With r2SCAN+D3(BJ)-ATM, we obtain for an ultrathin sheet of scandium oxide bromide (No. 59) (3L) a harmonic mean of the directional hole effective masses of 1.136 m₀.